DFT results

hafnium oxide (HfO₂) in Pca2₁, Va_O–Si_Hf center, charge -3, spin 1/2, on the O site with 3 Hf at a mean 2.10 Å, about C1 symmetry, nucleus: O with 3 Hf at 2.04 to 2.10 Å, 2.89 Å from the atom with the most spin
functional: DFT-HSE06
remark: the electron may be partly the host's own
p contribution to the site's PAW-sphere spin magnetisation: 0.014 electrons

alpha-Al₂O₃ in R3̄c, Ge_Al–Ca_Al center, charge +1, spin 1/2, about C1 symmetry, nucleus: O with 3 Al at 1.86 to 1.94 Å, 1 O at 2.12 Å and 1 Ca at 2.14 Å, 2.12 Å from the atom with the most spin
functional: DFT-HSE06
p contribution to the site's PAW-sphere spin magnetisation: 0.370 electrons